| Compound | Symmetry | Method | Remark | Energy at which direct absorption first reaches 1 per micrometre [eV] | Computed offset of the absorption onset above the band gap [eV] | Energy at which direct absorption first reaches 10 per micrometre [eV] | α_dir(589 nm) [per μm] | η_max of an ideal 0.5 μm thick solar cell (direct transitions only) [%] |
|---|---|---|---|---|---|---|---|---|
| Li2YBiS4 | #10 | r2SCAN shifted to the HSE06 gap | - | 3.14 | 0.50 | 3.65 | 0.00 | 2.9 |
| NaZn2(HPO4)(PO4) | #2 | r2SCAN shifted to the HSE06 gap | - | 6.85 | 0.79 | 7.55 | 0.00 | 0.0 |
| C5H7Cl2N5O | #62 | r2SCAN+rVV10 shifted to the HSE06 gap | - | 4.52 | 0.08 | 4.57 | 0.00 | 0.0 |
| InSnBr3 | #148 | r2SCAN+rVV10 shifted to the HSE06 gap | - | 3.13 | 0.19 | 3.24 | 0.00 | 3.0 |
| CsFe(SO4)2 | #164 | r2SCAN+U shifted to the HSE06 gap | - | 3.49 | 0.17 | 3.64 | 0.00 | 1.5 |
| SbCl4F | #82 | r2SCAN+rVV10 shifted to the HSE06 gap | - | 3.02 | 0.23 | 4.29 | 0.00 | 4.2 |
| LiAuI2 | #166 | r2SCAN shifted to the HSE06 gap + SOC | - | 3.64 | 0.80 | 4.34 | 0.00 | 1.1 |
| EuGe(PO4)2 | #12 | r2SCAN shifted to the HSE06 gap | - | 2.96 | 0.22 | 8.71 | 0.00 | 5.2 |
| C22H20CuN4O6 | P-1 | r2SCAN+rVV10 shifted to the HSE06 gap | - | 3.36 | 0.03 | 4.85 | 0.00 | 0.5 |
| Mn(BF4)2 | C2/m | r2SCAN+U+rVV10 shifted to the HSE06 gap | - | 9.21 | 1.94 | 9.97 | 0.00 | 0.0 |
| RbK5I6 | C2/m | r2SCAN shifted to the HSE06 gap + SOC | - | 4.73 | 0.04 | 5.71 | 0.00 | 0.0 |
| C21H15N3O | #2 | r2SCAN+rVV10 shifted to the HSE06 gap | - | 3.08 | 0.06 | 3.11 | 0.00 | 3.1 |
| K4MgBr6 | R-3c | r2SCAN+rVV10 shifted to the HSE06 gap | - | 5.46 | 0.07 | 6.22 | 0.00 | 0.0 |
| C10H12N2O5 | #4 | r2SCAN+rVV10 shifted to the HSE06 gap | - | 5.18 | 0.06 | 5.26 | 0.00 | 0.0 |
| SrCaNF | R3m | r2SCAN shifted to the HSE06 gap | - | 2.91 | 0.06 | 3.30 | 0.00 | 5.5 |
| NaLuO2 | R-3m | r2SCAN shifted to the HSE06 gap | - | 5.62 | 0.03 | 6.55 | 0.00 | 0.0 |
| Hg2(H4TeO6)(H6TeO6)·2H2O | #2 | r2SCAN+rVV10 shifted to the HSE06 gap | - | 4.33 | 0.05 | 4.53 | 0.00 | 0.0 |
| C2H6O2N4 | P21/c | r2SCAN+rVV10 shifted to the HSE06 gap | - | 4.24 | 0.05 | 4.36 | 0.00 | 0.0 |
| CsH2PO4 | P21/m | r2SCAN shifted to the HSE06 gap | - | 8.47 | 1.38 | 9.04 | 0.00 | 0.0 |
| RbEr(SeO3)Cl2 | #14 | r2SCAN shifted to the HSE06 gap | 4f levels left out | 6.02 | 0.06 | 6.44 | 0.00 | 0.0 |
| C20H16N2O8 | #2 | r2SCAN+rVV10 shifted to the HSE06 gap | - | 2.79 | 0.12 | 2.90 | 0.00 | 6.5 |
| CaYF5 | C2/c | r2SCAN shifted to the HSE06 gap | - | 9.55 | 0.11 | 10.32 | 0.00 | 0.0 |
| C7H5O2Cl | #2 | r2SCAN+rVV10 shifted to the HSE06 gap | - | 4.20 | 0.00 | 4.26 | 0.00 | 0.0 |
| CaCuMg30O32 | #123 | r2SCAN shifted to the HSE06 gap | - | 4.57 | 0.87 | 4.62 | 0.00 | 0.0 |